Simulation summary

Calculations on a (111) SrTiO3/LaScO3 perovskite SL (layer thicknesses of 3 and 1 cation planes, stress-free P1 structure) with r²SCAN+rVV10 (remark: not checked against measurements; its symmetry isn't settled) yield a mean bond length of Sc of 2.064 Å, a shortest bond of Sc of 2.051 Å, an effective coordination number of Sc of 6, a largest displacement of Sc from its ideal site of 0.01 Å and a largest displacement of O from its ideal site of 0.42 Å.